* Rb₂ReCl₆ in Fm3̄m: HSE06 hybrid DFT (remark: not the ground state) computed largest energy gap near the Fermi level 2.880 eV, computed E_LUMO − E_HOMO 2.880 eV, highest spin magnetic moment among all atomic sites 2.133 Bohr magnetons